First-principles data

Task: estimate the r2SCAN+rVV10 result for a 6L MoS2 stack with AbA BcB AbA CaC BcB CaC stacking (stacking order: bottom → top, anions: uppercase) (remark: not checked against measurements).
Answer: share of the valence band maximum on layer 6 from the bottom 0.00 %, conduction band minimum relative to the vacuum above (at K) -4.442 eV, share of the conduction band minimum on layer 1 from the bottom 0.00 %, share of the conduction band minimum on layer 2 from the bottom 0.00 %, share of the conduction band minimum on layer 3 from the bottom 0.00 % and share of the conduction band minimum on layer 4 from the bottom 0.00 %